DFT results

crystal  symmetry  system  theory  remark  result
amorphous SiO2 with 4.1 Si-CH3 per nm²  -  band of the antisymmetric deformation of CH3 bonded to Si (12 modes per cell), supercell cross-section 1.5 nm²  rev-vdW-DF2  such values missed their lab check in r2SCAN+rVV10; one small patch, and a learned potential made the glass  intensity-weighted band centre (harmonic) 1417 cm⁻¹
clean Si(001)-(2×1) surface  -  band of the antisymmetric Si-Cl stretch of Cl bonded to Si (one mode per cell) at the reacting site after the step SiCl2(g) → SiCl2* (at the two atoms of one dimer (bare Si and bare Si)), supercell cross-section 2.4 nm²  PBEsol  the product may have lower forms  harmonic frequency ω 559 cm⁻¹
clean Si0.5Ge0.5(001)-2×1  -  band of the rock of AsH2 bonded to Si (one mode per cell) at the reacting site after the step AsH3(g) → AsH2* + H* (at the two atoms of one dimer (bare Si and bare Si)), 2.5 nm² cell  rev-vdW-DF2  the product may have lower forms  harmonic frequency ω 606 cm⁻¹
β-Si3N4  P63/m  vacancy of Si next to interstitial H, charge -3, Cs symmetry, local vibrational mode: the highest of 2 found about its light atoms, mainly a stretch of N-H  r2SCAN  -  harmonic frequency ω 3265 cm⁻¹; harmonic vibrational frequency of the deuterated defect (H → D) 2388 cm⁻¹; harmonic frequency ω with nitrogen-15 substituted for one nitrogen-14 atom at a distance of 1.03 Å from the defect's hydrogen 3258 cm⁻¹
alpha-Al$_{2}$O$_{3}$  -  $\mathrm{N_{O}}$-$\mathrm{C_{Al}}$, charge 0, C1 symmetry, local vibrational mode: the 3rd highest of 3  r2SCAN  its lab check passed, but had no case like this  harmonic frequency ω 988 cm⁻¹; harmonic vibrational frequency with the defect's ¹⁴N replaced by ¹⁵N 977 cm⁻¹; harmonic vibrational wavenumber after ¹²C → ¹³C isotopic substitution of the defect's C 983 cm⁻¹
monoclinic HfO$_{2}$  P2$_{1}$/c  $\mathrm{N_{i}}$-$\mathrm{Si_{Hf}}$, charge +3, C1 symmetry, local vibrational mode: the highest of 4  PBEsol at r2SCAN's lattice  its lab check passed, but had no case like this  harmonic frequency ω 1104 cm⁻¹